Simulation summary

cubic MgCdAl$_{4}$O$_{8}$ [F-43m] / GGA-PBEsol / mass density 4.390 g/cm3 / average nearest-neighbour interatomic distance 1.944 Å / a 8.261 Å / mean Al-site bond distance (CN = 6) 1.935 Å